Calculated properties

Within ωB97X-D3(BJ), gaseous La(NH2)⁺ (doublet, cation of: amidolanthanum) is found to have a La–N interatomic distance of 2.182 Å. Within PBE0-D3(BJ), gaseous La(NHMe)3 is found to have a coordination bond length La-N, central atom to ligand of 2.270 Å, an IAO partial charge of the central La atom of 1.13 e and a central-atom La charge from Bader charge analysis of 2.02 e.